Within r2SCAN+rVV10, a-SiO₂–Al₂O₃ (71 mol% SiO₂, 29 mol% Al₂O₃) (remark: a learned potential made the glass; this method failed its lab check; its conductivities tend to be low) is found to have an Allen–Feldman thermal conductivity κAF at T = 100 K of 0.452 W/mK, an Allen–Feldman thermal conductivity κAF at T = 150 K of 0.660 W/mK, an Allen–Feldman thermal conductivity κAF at T = 200 K of 0.811 W/mK, an Allen–Feldman thermal conductivity κAF at T = 250 K of 0.922 W/mK, an Allen–Feldman thermal conductivity κAF at T = 400 K of 1.12 W/mK and an Allen–Feldman thermal conductivity κAF at T = 500 K of 1.18 W/mK.
Within r2SCAN+rVV10, a-Hf₀.₇₃Si₀.₂₇O₀.₈₄N₀.₇₇ (remark: a learned potential made the glass; this method failed its lab check; its conductivities tend to be low) is found to have an Allen–Feldman thermal conductivity κAF at T = 600 K of 0.892 W/mK.
Within r2SCAN+rVV10, a-Ge₁₀Sb₃₆Te₅₄ (at.%) (remark: a learned potential made the glass; this method failed its lab check; its conductivities tend to be low) is found to have an Allen–Feldman thermal conductivity κAF at T = 100 K of 0.143 W/mK, an Allen–Feldman thermal conductivity κAF at T = 150 K of 0.149 W/mK, an Allen–Feldman thermal conductivity κAF at T = 200 K of 0.151 W/mK, an Allen–Feldman thermal conductivity κAF at T = 250 K of 0.152 W/mK, an Allen–Feldman thermal conductivity κAF at T = 400 K of 0.153 W/mK and an Allen–Feldman thermal conductivity κAF at T = 500 K of 0.153 W/mK.
a-In₂O₃–SnO₂–WO₃ (29 mol% In₂O₃, 51.6 mol% SnO₂, 19.4 mol% WO₃) was studied in r2SCAN+rVV10 (remark: a learned potential made the glass; this method failed its lab check; its conductivities tend to be low), where its Allen–Feldman thermal conductivity κAF at T = 100 K equals 0.398 W/mK, its Allen–Feldman thermal conductivity κAF at T = 150 K equals 0.520 W/mK, its Allen–Feldman thermal conductivity κAF at T = 200 K equals 0.605 W/mK, its Allen–Feldman thermal conductivity κAF at T = 250 K equals 0.664 W/mK, its Allen–Feldman thermal conductivity κAF at T = 400 K equals 0.756 W/mK and its Allen–Feldman thermal conductivity κAF at T = 500 K equals 0.785 W/mK.
Within r2SCAN+rVV10, a-Al₀.₈Ca₀.₂O₀.₆₉N₀.₄₈ (remark: a learned potential made the glass; this method failed its lab check; its conductivities tend to be low) is found to have an Allen–Feldman thermal conductivity κAF at T = 600 K of 1.55 W/mK.
Within r2SCAN+rVV10, amorphous Sn68Zn14Hf12Ge6 oxide (remark: a learned potential made the glass; this method failed its lab check; its conductivities tend to be low) is found to have an Allen–Feldman thermal conductivity κAF at T = 100 K of 0.425 W/mK, an Allen–Feldman thermal conductivity κAF at T = 150 K of 0.572 W/mK, an Allen–Feldman thermal conductivity κAF at T = 200 K of 0.676 W/mK, an Allen–Feldman thermal conductivity κAF at T = 250 K of 0.750 W/mK, an Allen–Feldman thermal conductivity κAF at T = 400 K of 0.867 W/mK and an Allen–Feldman thermal conductivity κAF at T = 500 K of 0.903 W/mK.
a-TiO₂–La₂O₃–Al₂O₃ (68.4 mol% TiO₂, 23.7 mol% La₂O₃, 7.9 mol% Al₂O₃) was studied in r2SCAN+rVV10 (remark: a learned potential made the glass; this method failed its lab check; its conductivities tend to be low), where its Allen–Feldman thermal conductivity κAF at T = 600 K equals 1.03 W/mK.
a-Ge₇Te₅₄S₃₉ (at.%) was studied in r2SCAN+rVV10 (remark: a learned potential made the glass; this method failed its lab check; its conductivities tend to be low), where its Allen–Feldman thermal conductivity κAF at T = 100 K equals 0.130 W/mK, its Allen–Feldman thermal conductivity κAF at T = 150 K equals 0.136 W/mK, its Allen–Feldman thermal conductivity κAF at T = 200 K equals 0.139 W/mK, its Allen–Feldman thermal conductivity κAF at T = 250 K equals 0.140 W/mK, its Allen–Feldman thermal conductivity κAF at T = 400 K equals 0.141 W/mK and its Allen–Feldman thermal conductivity κAF at T = 500 K equals 0.142 W/mK.
amorphous Ti50Si24La13Nb13 oxide was studied in r2SCAN+rVV10 (remark: a learned potential made the glass; this method failed its lab check; its conductivities tend to be low), where its Allen–Feldman thermal conductivity κAF at T = 100 K equals 0.421 W/mK, its Allen–Feldman thermal conductivity κAF at T = 150 K equals 0.594 W/mK, its Allen–Feldman thermal conductivity κAF at T = 200 K equals 0.720 W/mK, its Allen–Feldman thermal conductivity κAF at T = 250 K equals 0.812 W/mK, its Allen–Feldman thermal conductivity κAF at T = 400 K equals 0.969 W/mK and its Allen–Feldman thermal conductivity κAF at T = 500 K equals 1.02 W/mK.
amorphous B49C24H17N10 at 2.634 g/cm³ was studied in r2SCAN+rVV10 (remark: a learned potential made the glass; the glass is under strong stress; this method failed its lab check; its conductivities tend to be low), where its Allen–Feldman thermal conductivity κAF at T = 600 K equals 2.50 W/mK.
Within r2SCAN+rVV10, amorphous Si43N31H26 at 1.986 g/cm³ (remark: a learned potential made the glass; this method failed its lab check; its conductivities tend to be low) is found to have an Allen–Feldman thermal conductivity κAF at T = 100 K of 0.292 W/mK, an Allen–Feldman thermal conductivity κAF at T = 150 K of 0.414 W/mK, an Allen–Feldman thermal conductivity κAF at T = 200 K of 0.499 W/mK, an Allen–Feldman thermal conductivity κAF at T = 250 K of 0.560 W/mK, an Allen–Feldman thermal conductivity κAF at T = 400 K of 0.664 W/mK and an Allen–Feldman thermal conductivity κAF at T = 500 K of 0.700 W/mK.
Within r2SCAN+rVV10, a-Al₂O₃–HfO₂ (40.8 mol% Al₂O₃, 59.2 mol% HfO₂) (remark: a learned potential made the glass; this method failed its lab check; its conductivities tend to be low) is found to have an Allen–Feldman thermal conductivity κAF at T = 100 K of 0.380 W/mK, an Allen–Feldman thermal conductivity κAF at T = 150 K of 0.577 W/mK, an Allen–Feldman thermal conductivity κAF at T = 200 K of 0.738 W/mK, an Allen–Feldman thermal conductivity κAF at T = 250 K of 0.861 W/mK, an Allen–Feldman thermal conductivity κAF at T = 400 K of 1.07 W/mK and an Allen–Feldman thermal conductivity κAF at T = 500 K of 1.14 W/mK.
Within r2SCAN+rVV10, a-P₁₀Se₇₇S₁₃ (at.%) (remark: a learned potential made the glass; this method failed its lab check; its conductivities tend to be low) is found to have an Allen–Feldman thermal conductivity κAF at T = 100 K of 0.116 W/mK, an Allen–Feldman thermal conductivity κAF at T = 150 K of 0.121 W/mK, an Allen–Feldman thermal conductivity κAF at T = 200 K of 0.123 W/mK, an Allen–Feldman thermal conductivity κAF at T = 250 K of 0.124 W/mK, an Allen–Feldman thermal conductivity κAF at T = 400 K of 0.125 W/mK and an Allen–Feldman thermal conductivity κAF at T = 500 K of 0.126 W/mK.
Within r2SCAN+rVV10, a-In₂O₃–ZnO–Ga₂O₃–SnO₂ (50.4 mol% In₂O₃, 33.1 mol% ZnO, 7.1 mol% Ga₂O₃, 9.4 mol% SnO₂) (remark: a learned potential made the glass; this method failed its lab check; its conductivities tend to be low) is found to have an Allen–Feldman thermal conductivity κAF at T = 100 K of 0.465 W/mK, an Allen–Feldman thermal conductivity κAF at T = 150 K of 0.609 W/mK, an Allen–Feldman thermal conductivity κAF at T = 200 K of 0.706 W/mK, an Allen–Feldman thermal conductivity κAF at T = 250 K of 0.772 W/mK, an Allen–Feldman thermal conductivity κAF at T = 400 K of 0.870 W/mK and an Allen–Feldman thermal conductivity κAF at T = 500 K of 0.898 W/mK.
amorphous Al60Hf40 oxide was studied in r2SCAN+rVV10 (remark: a learned potential made the glass; this method failed its lab check; its conductivities tend to be low), where its Allen–Feldman thermal conductivity κAF at T = 100 K equals 0.382 W/mK, its Allen–Feldman thermal conductivity κAF at T = 150 K equals 0.586 W/mK, its Allen–Feldman thermal conductivity κAF at T = 200 K equals 0.751 W/mK, its Allen–Feldman thermal conductivity κAF at T = 250 K equals 0.877 W/mK, its Allen–Feldman thermal conductivity κAF at T = 400 K equals 1.09 W/mK and its Allen–Feldman thermal conductivity κAF at T = 500 K equals 1.16 W/mK.
a-Si₂₈C₅₇O₁₀H₅ (at.%, 2.458 g/cc) was studied in r2SCAN+rVV10 (remark: a learned potential made the glass; this method failed its lab check; its conductivities tend to be low), where its Allen–Feldman thermal conductivity κAF at T = 600 K equals 1.23 W/mK.
a-Ga₂₈Se₇₂ (at.%) was studied in r2SCAN+rVV10 (remark: a learned potential made the glass; this method failed its lab check; its conductivities tend to be low), where its Allen–Feldman thermal conductivity κAF at T = 600 K equals 0.174 W/mK.
Within r2SCAN+rVV10, a-ZnO-In₂O₃ (molar ratio 75:25) (remark: a learned potential made the glass; this method failed its lab check; its conductivities tend to be low) is found to have an Allen–Feldman thermal conductivity κAF at T = 600 K of 0.851 W/mK.
Within r2SCAN+rVV10, a-SiO₂–SnO₂–In₂O₃–ZnO (33.3 mol% SiO₂, 33.3 mol% SnO₂, 14.9 mol% In₂O₃, 18.4 mol% ZnO) (remark: a learned potential made the glass; this method failed its lab check; its conductivities tend to be low) is found to have an Allen–Feldman thermal conductivity κAF at T = 100 K of 0.396 W/mK, an Allen–Feldman thermal conductivity κAF at T = 150 K of 0.512 W/mK, an Allen–Feldman thermal conductivity κAF at T = 200 K of 0.588 W/mK, an Allen–Feldman thermal conductivity κAF at T = 250 K of 0.641 W/mK, an Allen–Feldman thermal conductivity κAF at T = 400 K of 0.724 W/mK and an Allen–Feldman thermal conductivity κAF at T = 500 K of 0.751 W/mK.
Within r2SCAN+rVV10, a-Ge₃₅Sb₃₁Se₂₅S₉ (at.%) (remark: a learned potential made the glass; this method failed its lab check; its conductivities tend to be low) is found to have an Allen–Feldman thermal conductivity κAF at T = 100 K of 0.158 W/mK, an Allen–Feldman thermal conductivity κAF at T = 150 K of 0.167 W/mK, an Allen–Feldman thermal conductivity κAF at T = 200 K of 0.171 W/mK, an Allen–Feldman thermal conductivity κAF at T = 250 K of 0.173 W/mK, an Allen–Feldman thermal conductivity κAF at T = 400 K of 0.175 W/mK and an Allen–Feldman thermal conductivity κAF at T = 500 K of 0.176 W/mK.
amorphous Si54Mg29La11K6 oxide was studied in r2SCAN+rVV10 (remark: a learned potential made the glass; this method failed its lab check; its conductivities tend to be low), where its Allen–Feldman thermal conductivity κAF at T = 600 K equals 0.936 W/mK.
a-Si₀.₅₁La₀.₃Zr₀.₁₉O₁.₀₂N₀.₅₅ was studied in r2SCAN+rVV10 (remark: a learned potential made the glass; this method failed its lab check; its conductivities tend to be low), where its Allen–Feldman thermal conductivity κAF at T = 100 K equals 0.368 W/mK, its Allen–Feldman thermal conductivity κAF at T = 150 K equals 0.505 W/mK, its Allen–Feldman thermal conductivity κAF at T = 200 K equals 0.603 W/mK, its Allen–Feldman thermal conductivity κAF at T = 250 K equals 0.674 W/mK, its Allen–Feldman thermal conductivity κAF at T = 400 K equals 0.794 W/mK and its Allen–Feldman thermal conductivity κAF at T = 500 K equals 0.835 W/mK.
Within r2SCAN+rVV10, a-Ge₂₈Si₂₄As₈Se₄₀ (at.%) (remark: a learned potential made the glass; this method failed its lab check; its conductivities tend to be low) is found to have an Allen–Feldman thermal conductivity κAF at T = 100 K of 0.177 W/mK, an Allen–Feldman thermal conductivity κAF at T = 150 K of 0.193 W/mK, an Allen–Feldman thermal conductivity κAF at T = 200 K of 0.200 W/mK, an Allen–Feldman thermal conductivity κAF at T = 250 K of 0.204 W/mK, an Allen–Feldman thermal conductivity κAF at T = 400 K of 0.209 W/mK and an Allen–Feldman thermal conductivity κAF at T = 500 K of 0.210 W/mK.
Within r2SCAN+rVV10, a-Ge₁₀Te₈₃S₇ (at.%) (remark: a learned potential made the glass; this method failed its lab check; its conductivities tend to be low) is found to have an Allen–Feldman thermal conductivity κAF at T = 100 K of 0.124 W/mK, an Allen–Feldman thermal conductivity κAF at T = 150 K of 0.128 W/mK, an Allen–Feldman thermal conductivity κAF at T = 200 K of 0.130 W/mK, an Allen–Feldman thermal conductivity κAF at T = 250 K of 0.131 W/mK, an Allen–Feldman thermal conductivity κAF at T = 400 K of 0.132 W/mK and an Allen–Feldman thermal conductivity κAF at T = 500 K of 0.132 W/mK.